Computed values

MACE-MPA-0 (machine-learned potential) gives Ag₄Al₅ in No. 2 a polycrystalline shear modulus in the Voigt-Reuss-Hill approximation of 19.58 GPa, a VRH-averaged elastic modulus E of 54.25 GPa, a Poisson's ratio (Voigt–Reuss–Hill average) of 0.385, a longitudinal sound speed in the polycrystalline material of 4.086 km/s, a polycrystalline transverse sound velocity of 1.766 km/s and a Debye temperature from elastic wave velocities of 232.7 K.
SevenNet-l3i5 (machine-learned potential) gives Na₃ClBr₂ in No. 164 a polycrystalline shear modulus in the Voigt-Reuss-Hill approximation of 11.05 GPa, a VRH-averaged elastic modulus E of 28.09 GPa, a C11 of 34.70 GPa, a C12 of 13.08 GPa, a C13 of 13.75 GPa and a C33 of 33.66 GPa.
PBEsol predicts that FePd₆Cu in No. 123 has a polycrystalline shear modulus in the Voigt-Reuss-Hill approximation of 69.32 GPa, a VRH-averaged elastic modulus E of 186.2 GPa, a C11 of 252.9 GPa, a C12 of 166.6 GPa, a C13 of 171.5 GPa and a C33 of 251.0 GPa.
PBEsol gives InTaO₄ in No. 63 a polycrystalline shear modulus in the Voigt-Reuss-Hill approximation of 35.03 GPa, a VRH-averaged elastic modulus E of 90.27 GPa, a Poisson's ratio (Voigt–Reuss–Hill average) of 0.289, a longitudinal sound speed in the polycrystalline material of 4.184 km/s and a polycrystalline transverse sound velocity of 2.280 km/s.
MACE-MPA-0 (machine-learned potential) predicts that SrMgAg₂Au₃ in No. 5 has a polycrystalline shear modulus in the Voigt-Reuss-Hill approximation of 25.34 GPa, a VRH-averaged elastic modulus E of 67.76 GPa, a Poisson's ratio (Voigt–Reuss–Hill average) of 0.337, a longitudinal sound speed in the polycrystalline material of 3.152 km/s, a polycrystalline transverse sound velocity of 1.562 km/s and a Debye temperature from elastic wave velocities of 189.2 K.
MACE-MPA-0 (machine-learned potential) predicts that IrPtCo₃Al₅ in No. 99 has a polycrystalline shear modulus in the Voigt-Reuss-Hill approximation of 88.09 GPa, a VRH-averaged elastic modulus E of 231.2 GPa, a C11 of 317.6 GPa, a C12 of 130.5 GPa, a C13 of 175.3 GPa and a C33 of 252.0 GPa.
PET-OMat-S (machine-learned potential) gives ScNiC2 in P4/nmm a polycrystalline shear modulus in the Voigt-Reuss-Hill approximation of 87.22 GPa, a VRH-averaged elastic modulus E of 225.5 GPa, a C11 of 293.2 GPa, a C12 of 113.1 GPa, a C13 of 110.2 GPa and a C33 of 389.2 GPa.
PBEsol gives K₅CuO₂Te in No. 123 a polycrystalline shear modulus in the Voigt-Reuss-Hill approximation of 11.32 GPa, a VRH-averaged elastic modulus E of 29.46 GPa, a C11 of 45.67 GPa, a C12 of 9.16 GPa and a C13 of 15.75 GPa.
SevenNet-0 (machine-learned potential) gives Ta4RuCo7 in P2/m a polycrystalline shear modulus in the Voigt-Reuss-Hill approximation of 52.96 GPa, a VRH-averaged elastic modulus E of 146.7 GPa, a Poisson's ratio (Voigt–Reuss–Hill average) of 0.385, a longitudinal sound speed in the polycrystalline material of 4.650 km/s, a polycrystalline transverse sound velocity of 2.009 km/s and a Debye temperature from elastic wave velocities of 287.0 K.
MACE-MPA-0+D3(BJ) (machine-learned potential) gives Rb₄IrO₄ in No. 12 a polycrystalline shear modulus in the Voigt-Reuss-Hill approximation of 15.71 GPa, a VRH-averaged elastic modulus E of 40.47 GPa, a Poisson's ratio (Voigt–Reuss–Hill average) of 0.288, a longitudinal sound speed in the polycrystalline material of 3.201 km/s, a polycrystalline transverse sound velocity of 1.747 km/s and a Debye temperature from elastic wave velocities of 208.8 K.
r²SCAN gives Ag2CaCl4 in C2/m (on the lattice of Ag2CaBr4) a polycrystalline shear modulus in the Voigt-Reuss-Hill approximation of 5.81 GPa, a VRH-averaged elastic modulus E of 14.32 GPa, a Poisson's ratio (Voigt–Reuss–Hill average) of 0.233, a longitudinal sound speed in the polycrystalline material of 2.308 km/s and a polycrystalline transverse sound velocity of 1.361 km/s.
PET-OMat-S (machine-learned potential) predicts that Sr₂Cr₂O₅ in No. 47 has a polycrystalline shear modulus in the Voigt-Reuss-Hill approximation of 68.43 GPa, a VRH-averaged elastic modulus E of 172.3 GPa, a Poisson's ratio (Voigt–Reuss–Hill average) of 0.259, a longitudinal sound speed in the polycrystalline material of 6.531 km/s, a polycrystalline transverse sound velocity of 3.725 km/s and a Debye temperature from elastic wave velocities of 518.4 K.
MACE-MPA-0 (machine-learned potential) gives CoNi₇Si₂ in No. 139 (remark: not the ground state) a polycrystalline shear modulus in the Voigt-Reuss-Hill approximation of 61.94 GPa, a VRH-averaged elastic modulus E of 166.3 GPa, a C11 of 244.5 GPa, a C12 of 125.0 GPa, a C13 of 155.9 GPa and a C33 of 220.1 GPa.
PET-MAD-S 1.6 (machine-learned potential) predicts that Ag5Sn in Amm2 has a polycrystalline shear modulus in the Voigt-Reuss-Hill approximation of 22.73 GPa, a VRH-averaged elastic modulus E of 62.11 GPa, a Poisson's ratio (Voigt–Reuss–Hill average) of 0.366, a longitudinal sound speed in the polycrystalline material of 3.304 km/s, a polycrystalline transverse sound velocity of 1.518 km/s and a Debye temperature from elastic wave velocities of 192.7 K.
SevenNet-l3i5+D3(BJ) (machine-learned potential) gives ScPO₄ in No. 63 a polycrystalline shear modulus in the Voigt-Reuss-Hill approximation of 57.40 GPa, a VRH-averaged elastic modulus E of 141.9 GPa, a Poisson's ratio (Voigt–Reuss–Hill average) of 0.236, a longitudinal sound speed in the polycrystalline material of 7.131 km/s, a polycrystalline transverse sound velocity of 4.191 km/s and a Debye temperature from elastic wave velocities of 606.6 K.
MACE-MPA-0 (machine-learned potential) predicts that Rh3Pt2Ni in C2/m has a polycrystalline shear modulus in the Voigt-Reuss-Hill approximation of 104.7 GPa, a VRH-averaged elastic modulus E of 275.9 GPa, a Poisson's ratio (Voigt–Reuss–Hill average) of 0.318, a longitudinal sound speed in the polycrystalline material of 5.162 km/s, a polycrystalline transverse sound velocity of 2.666 km/s and a Debye temperature from elastic wave velocities of 366.7 K.